| Formula | Space group | Theory | Result |
|---|---|---|---|
| La2NiSb4 | P-4m2, tetragonal | r²SCAN+rVV10 | La 5d electron count per atom (filled states) 2.2; DOS-weighted average of E − E_F over occupied La 5d states -2.39 eV; La 4f electron count per atom (filled states) 0.2; DOS-weighted average of E − E_F over occupied La 4f states -1.50 eV; Ni 3d electron count per atom (filled states) 8.9; DOS-weighted average of E − E_F over occupied Ni 3d states -1.89 eV |
| CuGe2O7Sr2 | P-421m, tetragonal | DFT-r2SCAN | Cu 3d electron count per atom (filled states) 9.2; DOS-weighted average of E − E_VBM over occupied Cu 3d states -1.84 eV; Ge 4s electron count per atom (filled states) 0.5; DOS-weighted average of E − E_VBM over occupied Ge 4s states -7.77 eV; Ge 4p electron count per atom (filled states) 1.0; DOS-weighted average of E − E_VBM over occupied Ge 4p states -4.84 eV |
| Al3Hf3Pd2Zn | P-62m, hexagonal | DFT-r2SCAN | Al 3p electron count per atom (filled states) 2.6; DOS-weighted average of E − E_F over occupied Al 3p states -3.48 eV |
| As6CaY5 | C2/m, monoclinic | r²SCAN+rVV10 | Y 4d electron count per atom (filled states) 1.9; As 4s electron count per atom (filled states) 1.6; DOS-weighted average of E − E_F over occupied As 4s states -9.67 eV; As 4p electron count per atom (filled states) 4.1; DOS-weighted average of E − E_F over occupied As 4p states -1.55 eV |
| orthorhombic B2CU | - | DFT-r2SCAN | U 6d electron count per atom (filled states) 2.4; DOS-weighted average of E − E_F over occupied U 6d states -4.54 eV; U 5f electron count per atom (filled states) 2.8; DOS-weighted average of E − E_F over occupied U 5f states -1.15 eV; B 2p electron count per atom (filled states) 2.2; DOS-weighted average of E − E_F over occupied B 2p states -4.84 eV |
| EuFrS4Si | P212121, orthorhombic | r²SCAN+rVV10 | Eu 5d electron count per atom (filled states) 1.7; Eu 4f electron count per atom (filled states) 6.4; DOS-weighted average of E − E_VBM over occupied Eu 4f states -0.94 eV; Si 3p electron count per atom (filled states) 2.2; S 3p electron count per atom (filled states) 4.7; DOS-weighted average of E − E_VBM over occupied S 3p states -1.77 eV |
| K4MnCl6 | Im-3m | r²SCAN+U+rVV10 | K 3p electron count per atom (filled states) 6.0; DOS-weighted average of E − E_VBM over occupied K 3p states -12.45 eV; Mn 3d electron count per atom (filled states) 5.2; DOS-weighted average of E − E_VBM over occupied Mn 3d states -2.76 eV; Cl 3p electron count per atom (filled states) 5.7; DOS-weighted average of E − E_VBM over occupied Cl 3p states -2.05 eV |
| corundum-type Ga2O3 | - | DFT-r2SCAN | Ga 4s electron count per atom (filled states) 0.5; DOS-weighted average of E − E_VBM over occupied Ga 4s states -5.46 eV; Ga 4p electron count per atom (filled states) 0.7; DOS-weighted average of E − E_VBM over occupied Ga 4p states -3.37 eV; O 2p electron count per atom (filled states) 4.9; DOS-weighted average of E − E_VBM over occupied O 2p states -2.23 eV |
| C9H11ClCuN6 | Pmn21 | r²SCAN+rVV10 | H 1s electron count per atom (filled states) 0.7; DOS-weighted average of E − E_VBM over occupied H 1s states -7.26 eV; Cl 3p electron count per atom (filled states) 5.7; DOS-weighted average of E − E_VBM over occupied Cl 3p states -1.89 eV |
| Hg2K2O6Te | C2/m, monoclinic | DFT-r2SCAN | Te 5p electron count per atom (filled states) 1.3; DOS-weighted average of E − E_VBM over occupied Te 5p states -5.28 eV; O 2p electron count per atom (filled states) 5.1; DOS-weighted average of E − E_VBM over occupied O 2p states -2.64 eV |
| Cs2CuO8Se2 | P-1, triclinic | r²SCAN+U | Cs 5p electron count per atom (filled states) 6.0; DOS-weighted average of E − E_VBM over occupied Cs 5p states -5.87 eV; Cu 3d electron count per atom (filled states) 9.2; DOS-weighted average of E − E_VBM over occupied Cu 3d states -3.24 eV; Se 4p electron count per atom (filled states) 1.4; DOS-weighted average of E − E_VBM over occupied Se 4p states -5.36 eV |
| Nb2VCo3 | P63/mmc | DFT-r2SCAN | Nb 4d electron count per atom (filled states) 4.3; DOS-weighted average of E − E_F over occupied Nb 4d states -2.30 eV; V 3d electron count per atom (filled states) 4.0; DOS-weighted average of E − E_F over occupied V 3d states -2.09 eV; Co 3d electron count per atom (filled states) 7.8; DOS-weighted average of E − E_F over occupied Co 3d states -2.41 eV |
| RaLaBr5 | C2/c | r²SCAN+rVV10 | La 5d electron count per atom (filled states) 1.6; La 4f electron count per atom (filled states) 0.2; DOS-weighted average of E − E_VBM over occupied La 4f states -1.33 eV; Br 4p electron count per atom (filled states) 5.5; DOS-weighted average of E − E_VBM over occupied Br 4p states -1.66 eV |
| La2IrZn16 | R3m | DFT-r2SCAN | La 5d electron count per atom (filled states) 3.2; DOS-weighted average of E − E_F over occupied La 5d states -2.07 eV; La 4f electron count per atom (filled states) 0.2; DOS-weighted average of E − E_F over occupied La 4f states -1.59 eV; Ir 5d electron count per atom (filled states) 8.5; DOS-weighted average of E − E_F over occupied Ir 5d states -2.41 eV |
| AgIn2La | I4/mmm, tetragonal | DFT-r2SCAN | La 5d electron count per atom (filled states) 2.5; DOS-weighted average of E − E_F over occupied La 5d states -2.09 eV; La 4f electron count per atom (filled states) 0.1; DOS-weighted average of E − E_F over occupied La 4f states -1.66 eV; Ag 4d electron count per atom (filled states) 9.7; DOS-weighted average of E − E_F over occupied Ag 4d states -5.04 eV |
| Sr6InCr(BO3)6 | R-3 | r²SCAN+U | In 5s electron count per atom (filled states) 0.5; DOS-weighted average of E − E_VBM over occupied In 5s states -5.87 eV; In 5p electron count per atom (filled states) 0.7; DOS-weighted average of E − E_VBM over occupied In 5p states -4.45 eV; Cr 3d electron count per atom (filled states) 4.1; DOS-weighted average of E − E_VBM over occupied Cr 3d states -1.96 eV |